{"compound": "Zr2V3Pt", "space_group": "P63/mmc", "system": "(10-10) surface, 4.4 Å film", "method": "WC", "computed band gap [eV]": 0.00}
{"compound": "ordered Au2Sn0.5Si0.25Ge0.25Sb", "space_group": "C2/m", "method": "PBEsol", "mean separation ⟨d⟩ between germanium and its 6 closest neighbors [Å]": 2.684, "mean separation ⟨d⟩ between silicon and its 6 closest neighbors [Å]": 2.582}
{"compound": "β-gallium(II) sulfide", "system": "antimony dopant on a gallium site, 1 out of 16", "method": "RS-DDH", "computed largest gap near E_F [eV]": 1.683, "computed HOMO-LUMO energy gap ΔE_HL [eV]": 1.683, "experiment": "undoped GaS (P63/mmc): band gap = 2.5 eV"}
{"compound": "HfSnO4", "space_group": "P-421m", "system": "neutral O vacancy (next to 1 Hf and 2 Sn), 24-atom cell, from the pure elements", "method": "r²SCAN", "formation energy E_f [eV]": 4.82}
{"compound": "Fe2HfF8", "space_group": "I-42m", "system": "(110) surface plane, slab thickness = 3.5 Å", "method": "r²SCAN", "remark": "doubtful: the run may have ended in a false, metastable or unconverged electronic or spin state", "conduction band minimum below the vacuum level [eV]": 5.79}
{"compound": "Hf4SnSe8Te2", "space_group": "P3m1", "system": "bromine dopant on a tellurium site (site 1 of 2), 1 out of 6", "method": "r2SCAN+D3(BJ)", "substitution energy E_sub [eV]": -0.90}
{"compound": "MgCd2Hg4Te7", "space_group": "Cm", "system": "selenium dopant on a tellurium site (next to 3 Cd and 1 Hg), 1 out of 21", "method": "HSE06", "computed largest gap near E_F [eV]": 0.780, "computed HOMO-LUMO energy gap ΔE_HL [eV]": 0.780}
{"compound": "BPSe4", "space_group": "P222", "system": "sulfur dopant on a selenium site (site 1 of 2), 1 out of 32", "method": "vdW-DF-C09", "computed largest gap near E_F [eV]": 1.526, "computed HOMO-LUMO energy gap ΔE_HL [eV]": 1.526}
{"compound": "YTaN2", "space_group": "R-3m", "system": "(10-10) surface plane, slab thickness = 3.7 Å", "method": "BLYP", "remark": "doubtful: it includes the strain energy of another functional's geometry", "surface formation energy [J m-2]": 1.62}
{"compound": "UBi2O6", "space_group": "P-3m1", "method": "HSE06", "lattice parameter a [Å]": 3.866, "cell length c [Å]": 9.544, "mass per unit volume [g/cm³]": 10.11, "average distance from each atom to its closest neighbor [Å]": 2.176, "minimum nearest-neighbour distance [Å]": 1.994}
{"compound": "ZnIn2S4", "space_group": "P63mc", "system": "sheet, 1 layer", "method": "r2SCAN+D3(BJ)", "average distance from each atom to its closest neighbor [Å]": 2.406, "height difference Δz between the highest and lowest atoms [Å]": 9.507, "lattice parameter a [Å]": 3.868}
{"compound": "MgPbSnS3", "space_group": "P3m1", "system": "(11-20) surface plane, slab thickness = 9.9 Å", "method": "r²SCAN", "IP [eV]": 4.38}
{"compound": "SrPbH6", "space_group": "R-3", "method": "r²SCAN", "mean density of states in a window of roughly ±0.4 eV centred on E_F [states/eV per atom]": 0.103}
{"compound": "Mg2Au3Ag4", "space_group": "C2/m", "system": "(001) surface plane, slab thickness = 8.1 Å", "method": "EAM (force field)", "surface formation energy [J m-2]": 1.46}
{"compound": "γ′-TiCo3", "system": "rhenium dopant on a cobalt site, doped with 8.33% rhenium", "method": "r2SCAN+SOC", "remark": "doubtful", "mean density of states in a window of roughly ±0.4 eV centred on E_F [states/eV per atom]": 0.911, "net spin magnetization integrated over the cell [μB]": 10.91, "largest on-site spin moment [μB]": 1.521, "largest orbital moment magnitude on any atom [μB]": 0.059}
{"compound": "dinickel boride (Ni2B)", "space_group": "I4/mcm", "system": "beryllium dopant on a nickel site, 1 out of 16", "method": "r²SCAN", "lattice parameter a [Å]": 4.927, "cell length c [Å]": 4.175, "average of the 15 shortest interatomic distances from the doping site [Å]": 2.423, "per-atom volume change ΔV/V_0 [%]": -0.987}